According to r2SCAN+D3(BJ)-ATM, orthorhombic ordered In0.4Ga0.4Al0.2P in Imm2 has a directional harmonic mean hole mass ⟨1/m_h*⟩⁻¹ of 0.256 m0.